Calculated properties

With r2SCAN, we obtain for Cu2HgSiS4 (Pmn21) a free path beyond which half of the heat is carried at 300 K by the Boltzmann equation in r2SCAN of 93.2 nm, a mean lattice thermal conductivity with one isotope of each element at 300 K by the Boltzmann equation in r2SCAN of 1.42 W/(m K) and a share of the heat-carrying phonons' scattering that is by four-phonon collisions at 300 K by the Boltzmann equation in r2SCAN of 24.5 %.

With r2SCAN, we obtain for Hf2ZnSb3 (P-4m2) a net moment of 0.00 μB/atom.

Calculations on MoAlSi (P3212) with r2SCAN yield a net moment of 0.00 μB/atom.

With r2SCAN+rVV10, we obtain for La3P2S(105) surface (Immm) a surface energy of 1.01 J/m2.

With rev-vdW-DF2, we obtain for HfCuSiAs (P4/nmm) an energy of formation of -0.55 eV/atom.

With r2SCAN+rVV10, we obtain for ordered LaTe0.75S0.25(100) surface (Pm-3m) a surface energy of 0.59 J/m2.

With r2SCAN, we obtain for BaMg5Bi4 (P-3m1) a net moment of 0.00 μB/atom.

Calculations on DyICl2 (C2/m) with HSE06 (remark: 4f levels left out) yield a calculated least direct gap of 4.60 eV.

Calculations on AgZn2InTe4 (I-4) with r2SCAN yield a density of 5.76 g/cm³, an energy above competing phases of 8 meV/atom and a cohesive energy of 2.62 eV/atom.

With r2SCAN+U, we obtain for K2TiO3 (Cmcm) a volume of 15.9 Å³/atom.

With r2SCANh, we obtain for RaSr3Zr4O12 (I4mm) an electronic permittivity of 4.11, a lowest optical vibration at Γ of -92 cm⁻¹ and a highest vibration at Γ, with the longitudinal shift of 797 cm⁻¹.

With TASK, we obtain for stannite-type Cu2CdSnS4 a calculated excess of the least direct gap over the band gap in TASK of 0.00 eV.

With an index that was given by hand, we obtain for NiWO4 (P2/c) (gap: HSE06, wavelength: 193, period: 100, width: 30, height: 150) (remark: with an index that was given by hand) a wire-grid extinction ratio at 193 nm of 37.2 dB, a wire-grid transmittance at 193 nm of 23 %, a film's refractive index n at 193 nm of 2.56 and a film's extinction coefficient k at 193 nm of 1.24.

Calculations on a K-on-Pb substitution (KPb) in PbLa2S4 (I-42d) with the study of a defect in HSE06 (with r2SCAN's lattice and size correction) yield a defect's donor level by HSE06, below the conduction-band bottom of 2.04 eV, a defect's acceptor level by HSE06, above the valence-band top of 0.75 eV and a defect's deepest level by HSE06, from the nearer band edge of 0.75 eV.

Calculations on CdSn2Bi2 (I4/mmm) with r2SCAN+rVV10 yield a net moment of 0.00 μB/atom.

Calculations on BaSnSb2 (P21/m) with r2SCAN+rVV10 yield a transmittance of daylight through a film 10 nm thick of 18 %, a plasmonic quality −ε1/ε2 at 1550 nm of 0.00, a reflectance at 1550 nm of 48 % and a contrast of the reflectance between polarisations at 1550 nm of 25 points.